## As2Br2SeTe (space group Pm)
TASK results
mean electron effective mass: 0.65 electron masses

## Ga2CS (space group I-42d)
HSEsol results
mean electron effective mass: 0.33 electron masses

## Al2CaO6Zr (space group P4/mmm)
mBJ results
mean electron effective mass: 0.80 electron masses

## Rb2FeBr5 (space group I4mm)
TM results
remark: not the ground state; doubtful
mean electron effective mass: 3.79 electron masses

## CH6F6N3Sb (space group R-3m)
rVV10 results
mean electron effective mass: 1.02 electron masses

## Bi3O16SbV4 (space group P2)
vdW-DF-C09 results
mean electron effective mass: 1.41 electron masses

## CuS2Y (space group R-3m)
mBEEF results
mean electron effective mass: 0.75 electron masses

## Li3N (space group P6/mmm), (0001) plane strained biaxially by +1.2%
TASK results
mean electron effective mass: 0.34 electron masses